## Ga2NAs (R3m, no. 160)
r²SCAN+rVV10 results
DOS near EF (about ±0.2 eV): 0.109 states/eV per atom

## Sc2MnTiO6 (R3, no. 146), Cu atom occupying a Mn lattice site, 1-in-4 replacement
DFT-PBEsol results
total magnetic moment per cell: 14 μ_B
maximum site-projected spin moment: 3.779 μ_B